PBE predicts that the (010) surface of BaNCSCl (space group P21/m) (4.6 Å film) (remark: doubtful: it includes the strain energy of another functional's geometry) has an E_surf of 0.15 J m-2. r2SCAN predicts that the (10-10) surface of Na3LiI4 (space group R-3m) (5.2 Å film) (remark: doubtful: it includes the strain energy of another functional's geometry) has an E_surf of 0.21 J m-2. PET-OMAD-S (machine-learned potential) predicts that the (100) surface of PdAg3 (space group I4/mmm) (4.1 Å film) has an E_surf of 1.30 J m-2. PBEsol gives FeSi-type chromium monosilicide(0 0 1) surface (9.1 Å thick film) (remark: doubtful) an E_surf of 2.50 J m-2. PET-OMat-S (machine-learned potential) predicts that FeCo2(11-20) surface (space group No. 187) (7.3 Å thick film) has an E_surf of 2.37 J m-2. SevenNet-0 (machine-learned potential) predicts that rock salt titanium nitride(1 1 0) surface (9.0 Å thick film) has an E_surf of 2.55 J m-2. AM05 predicts that the (100) surface of ZnSiO3 (space group C2/m) (17.8 Å film) (remark: doubtful: it includes the strain energy of another functional's geometry) has an E_surf of 1.85 J m-2. LDA gives the (100) surface of PtNiGeSi (space group Pmn21) (5.3 Å film) (remark: doubtful: it includes the strain energy of another functional's geometry) an E_surf of 1.92 J m-2. PET-OMat-S (machine-learned potential) gives ordered Ga0.75Al0.25N(0 1 0) surface (space group No. 12) (4.5 Å thick film) an E_surf of 2.16 J m-2. When Pt (Fm-3m) is measured, the mean surface energy is 2.28 J/m² (polycrystal). PBE gives hcp platinum(10-10) surface (4.8 Å thick film) an E_surf of 1.33 J m-2. LDA predicts that orthorhombic iron tetraboride(0 1 0) surface (5.3 Å thick film) (remark: doubtful: it includes the strain energy of another functional's geometry) has an E_surf of 4.32 J m-2. PBEsol gives PtPdSi(1 0 0) surface (space group No. 12) (13.1 Å thick film) an E_surf of 1.35 J m-2.